DFT results

RuAsSe (P2$_{1}$, monoclinic) | PBEsol | hole mass (harmonic mean over directions) 0.783 m_e | shear modulus (Hill average) 97.61 GPa | Young's modulus (Hill average) 241.7 GPa | Poisson's ratio (Hill average) 0.238 | longitudinal speed of sound in a polycrystal 5.905 km/s
NbAu4 (I4/m), (110) surface, 13.5 Å film | MS-PBEl (remark: doubtful: it includes the strain energy of another functional's geometry) | surface energy 1.13 J/m²
Co2WSi2 (I4/mmm) | HSE12s | density of states within about 0.4 eV of the Fermi level 0.373 states/eV per atom
Al2Si2TeSe (P2/m) | HSE06 (remark: doubtful: it includes the strain energy of another functional's geometry) | energy of mixing from AlSiTe and AlSiSe in the R-3m structure 0.102 meV/atom
InTiHf$_{3}$ (Cmcm, orthorhombic), (001) slab, film thickness 4.4 Å | GAM | density of states within about 0.2 eV of the Fermi level 1.186 states/eV per atom
AgLi$_{5}$O$_{4}$ (C2/m, monoclinic) | TASK | onset of strong absorption (10 per μm) 2.620 eV | reflectance at 589 nm 15.31 % | refractive index at 589 nm 2.286 | extinction coefficient at 589 nm 0.006 | refractive index at 193 nm 1.458 | extinction coefficient at 193 nm 0.005
AlTi$_{2}$Sr$_{3}$O$_{9}$ (P$\bar{3}$m1, trigonal), neutral O vacancy defect (VO) (next to 1 Al and 1 Ti), 45-site supercell | r2SCAN | density of states within about 0.4 eV of the Fermi level 0.261 states/eV per atom
K₃TiNb₂O₉ (#164), V_{O}⁰ (next to 2 Nb), 30-atom supercell, elemental reference states | MACE-MPA-0 (machine-learned potential) | formation energy 0.52 eV
LiYW2O8 (P2/c), S substituting for O (site 3 of 4), 3.12% S | DD-r2SCANH | calculated widest gap near the Fermi level 4.555 eV | calculated gap between filled and empty levels 4.555 eV
Cr3Se4 (P-1) | PBEsol+DMFT | largest lasting moment of a d shell in the paramagnet 3.353 μB | largest instantaneous moment of a d shell 3.585 μB
Ag$_{3}$Pd$_{4}$Te (I4/mmm, tetragonal) | HSE06 | density of states within about 0.4 eV of the Fermi level 0.340 states/eV per atom
GaIr$_{2}$Sr$_{2}$Si (P4mm, tetragonal), neutral interstitial Ar (Ar$_{\mathrm{i}}$), relative to the pure elements, supercell of 24 atoms | PBEsol | formation energy 2.60 eV
PbCa$_{2}$I$_{6}$ (P$\bar{3}$1m, trigonal), neutral interstitial H (H$_{\mathrm{i}}$), 27-site supercell | HSE03 (remark: doubtful) | calculated widest gap near the Fermi level 1.756 eV
In$_{2}$Zr$_{9}$Sc (P4/mmm, tetragonal), neutral Zr vacancy defect (VZr) (site 3 of 4), relative to the pure elements, supercell of 24 atoms | LDA (remark: doubtful: it includes the strain energy of another functional's geometry) | formation energy 2.17 eV
Mo$_{4}$Ta$_{3}$, (001) surface slab, slab thickness ca. 11 Å, Miller indices {100} in the underlying cubic lattice, Nb substitution at the outermost Mo positions | HSE06 | calculated band gap 0.00 eV
Sn$_{2}$Pb$_{3}$Se$_{2}$Te$_{3}$ (C2/m, monoclinic), (100) slab, film thickness 6.4 Å | LDA | ionization energy 4.72 eV
Nb$_{3}$B$_{2}$ (P4/mbm, tetragonal), substitutional In impurity at the Nb site (InNb) (6-fold site), site fraction 1/18 | PET-MAD-S 1.6 (machine-learned potential) | substitution energy 3.60 eV
MnZr$_{5}$Sb$_{3}$ (P6$_{3}$/mcm, hexagonal), substitutional W impurity at the Zr site (WZr) (8-fold site), site fraction 1/20 | r2SCAN+rVV10 | substitution energy 2.71 eV
AgPd$_{2}$La$_{3}$ (R$\bar{3}$c, rhombohedral) | GAM | density of states within about 0.4 eV of the Fermi level 1.287 states/eV per atom
AuPdRhZr (Pmmm, orthorhombic), substitutional Co impurity at the Pd site (CoPd), site fraction 1/8 | PBEsol | density of states within about 0.4 eV of the Fermi level 0.136 states/eV per atom
Hf2CSe (P63/mmc), (11-20) surface, 8.5 Å film | rev-vdW-DF2 | work function 3.94 eV
Sn$_{4}$InCu$_{3}$Sr$_{2}$ (C222, orthorhombic), substitutional Y impurity at the Sr site (YSr), site fraction 1/6 | HSE06 | substitution energy 0.10 eV
FeNbGe (Pnma, orthorhombic), (010) slab, film thickness 9.5 Å | r2SCAN+rVV10 | density of states within about 0.2 eV of the Fermi level 0.611 states/eV per atom | spin polarisation near the Fermi level -29.83 % | largest spin moment on one atom 3.016 μB
AgKSe (P4/nmm, tetragonal) | HSEsol | calculated widest gap near the Fermi level 1.309 eV | calculated gap between filled and empty levels 1.309 eV
2H beta-GaSe, substitutional Nb impurity at the Se site (NbSe), site fraction 1/16 | r2SCAN+D3(BJ) | substitution energy 4.90 eV
Hf3N4 (C2/m) | HSE06 | calculated smallest direct gap 1.955 eV; vs expt.: Hf3N4 (cubic (c-Hf3N4), I-43d): band gap = 1.8 eV
FeTiBa$_{2}$O$_{6}$ (Fm$\bar{3}$m, cubic) | SOGGA | density of states within about 0.4 eV of the Fermi level 0.316 states/eV per atom | spin polarisation near the Fermi level 4.98 % | largest spin moment on one atom 2.939 μB
YC (C2/m, monoclinic), (010) slab, film thickness 8.7 Å | PBEsol | surface energy 1.55 J/m²
AlVO$_{3}$ (P2$_{1}$/m, monoclinic), (100) slab, film thickness 4.9 Å | HISS (remark: not the ground state) | electron affinity 3.54 eV
Mo$_{2}$WSi$_{6}$ (Fmmm, orthorhombic), (010) slab, film thickness 7.8 Å | SG4 | work function 4.41 eV
La$_{4}$H$_{11}$F (Cm, monoclinic) | r2SCAN | formation energy -0.99 eV per atom
Ag₄Cd₂Si₂SeSTe₆ (P1) | HSE06 | volume 29.7 Å³ per atom